At the TM level, VSnS4(110) [Imma] (film 9.8 angstroms in thickness) shows a near-Fermi-level density of states (DOS, window half-width ≈ 0.2 eV) of 0.285 states/eV per atom and a maximum local spin moment of 1.320 Bohr magnetons.